First-principles data

Task: estimate the DFT-r2SCAN result for interstitial Cl in ordered Ga0.875Al0.125As (F-43m) (alloy with an ordered atomic arrangement).
Answer: chlorine Bader net charge at a total defect charge of +1 -0.74 e and chlorine Bader net charge at a total defect charge of -1 -0.87 e